Simulation summary

When an O atom (bonded to 1 In, 1 Ga and 1 Zn at 1.85 to 2.17 Å) in amorphous In-Ga-Zn oxide (In:Ga:Zn = 3:2:1) (defect-free, quenched sample 6) is calculated with HSE06 on r2SCAN geometries (remark: such values missed their lab check; a learned potential made the glass), the quadrupole coupling C_Q of ¹⁷O is 5.03 MHz.
When an O atom (bonded to 3 Ga; 2.68 Å from the defect) at interstitial H (charge -1; as a hydroxyl; nearest metals Ga at 2.5 Å, Zn at 2.5 Å, Ga at 2.5 Å, Ga at 2.7 Å and Ga at 2.8 Å) in amorphous gallium zinc oxide with an atomic Ga:Zn ratio of 2:1 is calculated with r2SCAN meta-GGA (remark: such values missed their lab check; a learned potential made the glass; metals trap two of the electrons), the quadrupole coupling C_Q of ¹⁷O is 5.90 MHz and the field-gradient asymmetry η is 0.24.
When an O atom (bonded to 2 In and 1 Ga at 1.80 to 2.20 Å) in amorphous indium gallium oxide with an atomic In:Ga ratio of 2:1 (defect-free, quenched sample 4) is calculated with r2SCAN meta-GGA (remark: such values missed their lab check; a learned potential made the glass), the quadrupole coupling C_Q of ¹⁷O is 4.35 MHz and the field-gradient asymmetry η is 0.67.
We ran HSE06 on r2SCAN geometries on an O atom (bonded to 3 Ga; 2.84 Å from the defect) at two interstitial H from a split H2 (charge 0; as one H on metal and a hydroxyl; the metals nearest to either H are Ga at 1.6 Å, Ga at 2.4 Å, Ga at 2.5 Å, Zn at 2.8 Å and Ga at 3.0 Å) in amorphous Ga-Zn oxide (Ga:Zn = 5:1) (remark: such values missed their lab check; a learned potential made the glass) and found that its quadrupole coupling C_Q of ¹⁷O is 3.24 MHz.